First-principles data

At the HSE06 with spin-orbit coupling where it matters, averaged at 300 K, over all directions level, indium monoxide in I4/mmm, tetragonal shows a HSE06 mean hole effective mass m_h* of 0.37 m0.
At the HSE06 with spin-orbit coupling where it matters, averaged at 300 K, over all directions level, CdGaON in Pca21, orthorhombic shows a HSE06 mean hole effective mass m_h* of 1.23 m0.
According to HSE06 with spin-orbit coupling where it matters, averaged at 300 K, over all directions, B8 beryllium selenide has a HSE06 mean hole effective mass m_h* of 0.43 m0.
At the HSE06 with spin-orbit coupling where it matters, averaged at 300 K, over all directions level, Ba2S3 in I41md, tetragonal shows a HSE06 mean hole effective mass m_h* of 1.27 m0.
At the HSE06 with spin-orbit coupling where it matters, averaged at 300 K level, chalcopyrite magnesium silicon arsenide shows a HSE06 mean hole effective mass m_h* of 0.38 m0.
At the HSE06 with spin-orbit coupling where it matters, averaged at 300 K, over all directions level, Cd4Te2SeS in I-42m, tetragonal shows a HSE06 mean hole effective mass m_h* of 0.45 m0.
According to HSE06 with spin-orbit coupling where it matters, averaged at 300 K, over all directions, wurtzite ZnO in P63mc has a HSE06 mean hole effective mass m_h* of 2.04 m0. In experiments on it, the hole mass is 0.6 m_e (wurtzite, 298 K).
At the HSE06 with spin-orbit coupling where it matters, averaged at 300 K, over all directions level, chalcopyrite zinc silicon arsenide shows a HSE06 mean hole effective mass m_h* of 0.36 m0.